First-principles data

PtSnSe (space group Pca21), temperature: 300 by Boltzmann equation in r2SCAN -> orientationally averaged κ_lat at 300 K from r2SCAN 9.9 W/(m K), lowest directional κ_L at 300 K (r2SCAN, phonon BTE) 8.64 W/(m K), ratio of largest to smallest principal lattice thermal conductivity at 300 K from the phonon Boltzmann equation at the r²SCAN level 1.27, average phonon linewidth-to-frequency ratio at 300 K from the Boltzmann transport equation with r2SCAN 0.43 %, r2SCAN BTE coherent share of κ_lat at 300 K 0.77 %
GaGe₄As (space group P3m1), temperature: 300 by Boltzmann equation in r2SCAN -> orientationally averaged κ_lat at 300 K from r2SCAN 41.5 W/(m K), lowest directional κ_L at 300 K (r2SCAN, phonon BTE) 38.11 W/(m K), ratio of largest to smallest principal lattice thermal conductivity at 300 K from the phonon Boltzmann equation at the r²SCAN level 1.13, average phonon linewidth-to-frequency ratio at 300 K from the Boltzmann transport equation with r2SCAN 0.46 %, r2SCAN BTE coherent share of κ_lat at 300 K 0.37 %
Nb2VMoSe6 (space group P6322), temperature: 300 by Boltzmann equation in r2SCAN (remark: without scattering by spins) -> orientationally averaged κ_lat at 300 K from r2SCAN 9.6 W/(m K), lowest directional κ_L at 300 K (r2SCAN, phonon BTE) 3.97 W/(m K), ratio of largest to smallest principal lattice thermal conductivity at 300 K from the phonon Boltzmann equation at the r²SCAN level 3.13
SmEr₉Bi₂Pt₂Sn₇Ge₂SiO₄₂ (space group C2/m), temperature: 300 by Boltzmann equation in r2SCAN -> orientationally averaged κ_lat at 300 K from r2SCAN 2.17 W/(m K), mean fractional phonon linewidth ⟨Γ/ω⟩ at T = 300 K from r²SCAN 4.4 %, r2SCAN BTE coherent share of κ_lat at 300 K 33.03 %
Mg₄Ta₂WO₁₂ (space group R-3), temperature: 300 by Boltzmann equation in r2SCAN -> orientationally averaged κ_lat at 300 K from r2SCAN 6.6 W/(m K), lowest directional κ_L at 300 K (r2SCAN, phonon BTE) 6.55 W/(m K), ratio of largest to smallest principal lattice thermal conductivity at 300 K from the phonon Boltzmann equation at the r²SCAN level 1.04, average phonon linewidth-to-frequency ratio at 300 K from the Boltzmann transport equation with r2SCAN 1.66 %, r2SCAN BTE coherent share of κ_lat at 300 K 7.56 %
A-type lanthanum(III) oxide, temperature: 300 by Boltzmann equation in r2SCAN -> orientationally averaged κ_lat at 300 K from r2SCAN 4.1 W/(m K), lowest directional κ_L at 300 K (r2SCAN, phonon BTE) 3.99 W/(m K), ratio of largest to smallest principal lattice thermal conductivity at 300 K from the phonon Boltzmann equation at the r²SCAN level 1.03, average phonon linewidth-to-frequency ratio at 300 K from the Boltzmann transport equation with r2SCAN 3.80 %, r2SCAN BTE coherent share of κ_lat at 300 K 7.00 %
V₂CrMnSi (space group R3m), temperature: 300 by Boltzmann equation in r2SCAN (remark: without scattering by spins) -> orientationally averaged κ_lat at 300 K from r2SCAN 65.7 W/(m K), lowest directional κ_L at 300 K (r2SCAN, phonon BTE) 63.43 W/(m K), ratio of largest to smallest principal lattice thermal conductivity at 300 K from the phonon Boltzmann equation at the r²SCAN level 1.05
RbTaTeO₆ (space group Imma), temperature: 300 by Boltzmann equation in r2SCAN -> orientationally averaged κ_lat at 300 K from r2SCAN 3.57 W/(m K), lowest directional κ_L at 300 K (r2SCAN, phonon BTE) 2.77 W/(m K), ratio of largest to smallest principal lattice thermal conductivity at 300 K from the phonon Boltzmann equation at the r²SCAN level 1.61, mean fractional phonon linewidth ⟨Γ/ω⟩ at T = 300 K from r²SCAN 4.2 %, r2SCAN BTE coherent share of κ_lat at 300 K 11.90 %
LaSmO₂Te (space group I4mm), temperature: 300 by Boltzmann equation in r2SCAN -> orientationally averaged κ_lat at 300 K from r2SCAN 6.9 W/(m K), lowest directional κ_L at 300 K (r2SCAN, phonon BTE) 3.26 W/(m K), ratio of largest to smallest principal lattice thermal conductivity at 300 K from the phonon Boltzmann equation at the r²SCAN level 2.69, average phonon linewidth-to-frequency ratio at 300 K from the Boltzmann transport equation with r2SCAN 1.50 %, r2SCAN BTE coherent share of κ_lat at 300 K 1.82 %
Mg₃Zn₃Mn₂Mo₇ON₁₄ (space group P3m1), temperature: 300 by Boltzmann equation in r2SCAN (remark: without scattering by spins) -> orientationally averaged κ_lat at 300 K from r2SCAN 17.0 W/(m K)
wurtzite MgS (space group P63mc), temperature: 300 by Boltzmann equation in r2SCAN -> orientationally averaged κ_lat at 300 K from r2SCAN 40.6 W/(m K), lowest directional κ_L at 300 K (r2SCAN, phonon BTE) 39.85 W/(m K), ratio of largest to smallest principal lattice thermal conductivity at 300 K from the phonon Boltzmann equation at the r²SCAN level 1.06, average phonon linewidth-to-frequency ratio at 300 K from the Boltzmann transport equation with r2SCAN 0.63 %, r2SCAN BTE coherent share of κ_lat at 300 K 0.18 %
LaB3O6 (space group R3), temperature: 300 by Boltzmann equation in r2SCAN -> orientationally averaged κ_lat at 300 K from r2SCAN 16.1 W/(m K), lowest directional κ_L at 300 K (r2SCAN, phonon BTE) 15.76 W/(m K), ratio of largest to smallest principal lattice thermal conductivity at 300 K from the phonon Boltzmann equation at the r²SCAN level 1.07, average phonon linewidth-to-frequency ratio at 300 K from the Boltzmann transport equation with r2SCAN 0.75 %, r2SCAN BTE coherent share of κ_lat at 300 K 1.04 %
CuAlSi2As4 (space group I-4), temperature: 300 by Boltzmann equation in r2SCAN -> orientationally averaged κ_lat at 300 K from r2SCAN 31.7 W/(m K), lowest directional κ_L at 300 K (r2SCAN, phonon BTE) 30.19 W/(m K), ratio of largest to smallest principal lattice thermal conductivity at 300 K from the phonon Boltzmann equation at the r²SCAN level 1.08, average phonon linewidth-to-frequency ratio at 300 K from the Boltzmann transport equation with r2SCAN 0.47 %, r2SCAN BTE coherent share of κ_lat at 300 K 0.43 %
GdBO3 (space group C2/c), temperature: 300 by Boltzmann equation in r2SCAN (remark: without scattering by spins) -> orientationally averaged κ_lat at 300 K from r2SCAN 7.1 W/(m K), lowest directional κ_L at 300 K (r2SCAN, phonon BTE) 6.48 W/(m K), ratio of largest to smallest principal lattice thermal conductivity at 300 K from the phonon Boltzmann equation at the r²SCAN level 1.27
LaPaO₄ (space group P4/mmm), temperature: 300 by Boltzmann equation in r2SCAN -> orientationally averaged κ_lat at 300 K from r2SCAN 4.8 W/(m K), lowest directional κ_L at 300 K (r2SCAN, phonon BTE) 3.60 W/(m K), ratio of largest to smallest principal lattice thermal conductivity at 300 K from the phonon Boltzmann equation at the r²SCAN level 1.49, average phonon linewidth-to-frequency ratio at 300 K from the Boltzmann transport equation with r2SCAN 5.25 %, r2SCAN BTE coherent share of κ_lat at 300 K 9.64 %
CdAl₄P₄S (space group R3m), temperature: 300 by Boltzmann equation in r2SCAN -> orientationally averaged κ_lat at 300 K from r2SCAN 21.5 W/(m K), lowest directional κ_L at 300 K (r2SCAN, phonon BTE) 7.03 W/(m K), ratio of largest to smallest principal lattice thermal conductivity at 300 K from the phonon Boltzmann equation at the r²SCAN level 4.09, average phonon linewidth-to-frequency ratio at 300 K from the Boltzmann transport equation with r2SCAN 0.57 %, r2SCAN BTE coherent share of κ_lat at 300 K 0.61 %